First-principles data

Compound, Symmetry, Case, Theory, Remark, Result, lab value
Al₃Ga₃WO₁₂, R3, -, PET-OMat-S+D3(BJ) (machine-learned potential), -, volume 10 Å³/atom, -
Rb, Im-3m, "under uniaxial strain of +3% in the [001] direction, other dimensions fixed", DFT (PBEsol), -, "density of states within about 0.2 eV of the Fermi level 0.894 states/eV per atom; mean Fermi velocity 7.326 10⁵ m/s; energy relative to the unstrained cell -0.367 meV/atom; uniaxial stress, positive in tension 0.068 GPa", -
MgGeN₂, P3m1, "under uniaxial strain of +3% in the [0001] direction, other dimensions fixed", MACE-MPA-0 (machine-learned potential), -, "energy relative to the unstrained cell 9.028 meV/atom; uniaxial stress, positive in tension 7.561 GPa", -
CdHgCa₂S₄, P3m1, -, r2SCAN meta-GGA, -, calculated smallest direct gap 1.208 eV, -
TaNbO₅, Pmn2₁, -, optB88-vdW, -, calculated band gap 2.2 eV, -
Sb₄Se₃SI₄, Pm, -, PBE+D3(BJ), -, shortest distance from Se to its first shell of neighbours 2.640 Å; longest distance from Se to its first shell of neighbours 2.801 Å, -
CrB-type NiB, -, -, DFT (PBE), -, density of states within about 0.2 eV of the Fermi level 0.281 states/eV per atom; mean Fermi velocity 4.834 10⁵ m/s, -
Zr₃TiO₈, P-4m2, -, r2SCAN meta-GGA, -, calculated band gap 2.7 eV, -
InBN2, P-4m2, -, r2SCAN+D3(BJ), -, bulk modulus 226 GPa, -
HfSiO₄, P321, -, MACE-MPA-0 (machine-learned potential), -, formation energy -3.1 eV/atom, "HfSiO4 (hafnon (zircon structure), I41/amd): formation enthalpy -2050.6 kJ/mol (298 K, drop solution calorimetry)"
SbGaSe₂Te, -, nanosheet, DFT (PBEsol), -, lattice constant a 3.914 Å; mean distance to the nearest neighbour 2.750 Å; height between the outermost atoms 6.572 Å, -
CsAg₃Co₄F₁₂, Amm2, -, PBE+U, -, lattice constant a 8.173 Å; lattice constant b 8.191 Å; lattice constant c 8.229 Å, -
α-Si₃N₄, P31c, -1.5% (11-20) biaxial strain, GFN1-xTB (tight binding), -, mean electron effective mass 0.84 m_e, "Si3N4 (amorphous): electron mass 0.5 m_e (film, approximate value)"
Y₃Sc₄N₇, R3m, -, optB88-vdW, doubtful: the gap is so narrow that the bands may be crossed or inverted, calculated smallest direct gap 0.693 eV, -
WMo3, R-3m, -, EAM (force field), -, volume 16 Å³/atom, -
CdHgSeTe, P3m1, -, HSE06 hybrid DFT, -, calculated band gap 0.3 eV, -
Ga₃AlAs₄, Cm, -, DFT (PBEsol), -, volume 23 Å³/atom, -
Pb₂BiNbO₆, Pmm2, at 2 GPa, r2SCAN+rVV10, doubtful, hole mass (harmonic mean over directions) 1.385 m_e, -
Al4Sb3As, Amm2, "+1.6% biaxial strain in the (001) plane, other dimensions held", PET-OMAD-S (machine-learned potential), -, "energy relative to the unstrained cell 5.192 meV/atom; mean in-plane stress, positive in tension 1.838 GPa", -
NiCu₃, Cmmm, -, r2SCAN meta-GGA, -, density of states within about 0.2 eV of the Fermi level 0.470 states/eV per atom; mean Fermi velocity 5.263 10⁵ m/s, -
HfO2, P42/nmc, "+1.5% biaxial strain in the (001) plane, other dimensions held", DFT-LDA, -, calculated smallest direct gap 4.279 eV, unstrained HfO2 (phase not stated): smallest direct gap 5.9 eV
LaZn2, Imma, +1.6% biaxial strain in the (001) plane, AM05, -, calculated band gap 0.0 eV, -
HfZrC2, P4/mmm, -, MACE-MPA-0 (machine-learned potential), -, elastic constant C44 195.7 GPa; Poisson's ratio (Hill average) 0.216; longitudinal speed of sound in a polycrystal 7.563 km/s; transverse speed of sound in a polycrystal 4.551 km/s; elastic Debye temperature 639.1 K, -
ZrTi₂VO₈, Cm, -, PET-OMat-S+D3(BJ) (machine-learned potential), -, lowest optical phonon at the zone centre (negative if imaginary) 84.25 cm⁻¹, -